hybrid DFT (HSE06) run on sapphire (alumina), carbon atom occupying an aluminum lattice site adjacent to a germanium atom occupying an aluminum lattice site (C(Al)–Ge(Al)), charge -1, spin 1/2, about C3 symmetry, nucleus: Al with 6 O at 1.89 to 1.94 Å, 2.95 Å from the atom with the most spin (remark: this charge is never the stable one; the isotropic part lacks core polarization) finished: smallest-magnitude principal value of the ²⁷Al hyperfine tensor = -9.10 MHz, aluminum-27 A-tensor principal value ranked second by magnitude = -12.6 MHz, principal ²⁷Al hyperfine coupling of largest magnitude = -12.6 MHz
hybrid DFT (HSE06) run on wurtzite aluminum nitride (P6_3mc), germanium atom occupying an aluminum lattice site adjacent to the aluminum vacancy (Ge(Al)–V(Al)), charge 0, spin 1, about C1 symmetry, nucleus: Al with 4 N at 1.87 to 1.91 Å, 4.6 Å from the atom with the most spin (remark: the isotropic part lacks core polarization) finished: smallest-magnitude principal value of the ²⁷Al hyperfine tensor = -13.0 MHz, aluminum-27 A-tensor principal value ranked second by magnitude = -14.4 MHz, principal ²⁷Al hyperfine coupling of largest magnitude = -14.7 MHz